r²SCAN predicts that the barium tin germanide BaSnGe (P2/c) has a theoretical bandgap energy of 0.00 eV.